Simulation summary

Sn6Co4Hf (space group I-42m, tetragonal) | DFT (r2SCAN) | m(Co) 0.22 μ_B
CoRe2O8 (space group P-3m1) | r2SCAN+U+rVV10 | theoretical density 5.50 g/cm3; vs lab value: CoRe2O8 (phase not stated): density = 5.33 g/cm³
chalconatronite (Na2Cu(CO3)2·3H2O) | r2SCAN+rVV10 | elastic constant C44 12.5 GPa | elastic constant C55 7.3 GPa | elastic constant C66 19.0 GPa | elastic constant C15 3.7 GPa | elastic constant C25 3.9 GPa | elastic constant C35 3.9 GPa
TmCoSn (space group Pnma) | DFT (r2SCAN) | Drude plasma energy ħΩ_p 1.60 eV | √⟨v_F²⟩ 1.95 ×10⁵ m/s | resistivity–mean free path product (ρλ) 41.2 ×10⁻¹⁶ Ω m² | lowest plasma frequency ω_p 1.51 eV | largest principal value of ω_p 1.67 eV | resistivity–mean free path product along the best axis 40.6 ×10⁻¹⁶ Ω m²
CrO3 (space group Pnma, orthorhombic) | r2SCAN+rVV10 | principal component of the electric field gradient at the chromium site -3.93 ×10²¹ V/m² | chromium electric field gradient (EFG) asymmetry parameter 0.19 | Cr quadrupolar coupling constant C_Q (absolute value) 14.2 MHz | highest Cr NQR frequency 7.16 MHz
In4Zn3AgBa2 (space group P-4m2, tetragonal) | DFT (r2SCAN) | volume-normalised absorption cross-section of a small spherical particle in water over 400–700 nm 19 μm²/μm³ | volume-normalised absorption cross-section of a small spherical particle in water over 700–1350 nm 6.0 μm²/μm³
Fe2K4Cs2O5 (space group C2/m, monoclinic) | r2SCAN+U | principal component of the electric field gradient at the cesium site 9.93 ×10²¹ V/m² | cesium electric field gradient (EFG) asymmetry parameter 0.71 | Cs quadrupolar coupling constant C_Q (absolute value) 0.824 MHz | highest Cs NQR frequency 0.167 MHz | principal component of the electric field gradient at the iron site 6.69 ×10²¹ V/m² | iron electric field gradient (EFG) asymmetry parameter 0.97
Zn2SiS4 (space group I-42m, tetragonal) | DFT (r2SCAN) | band-gap shift per unit pressure 117 meV/GPa | computed bandgap volume deformation potential α_V -5.88 eV | bulk modulus of elasticity 50.3 GPa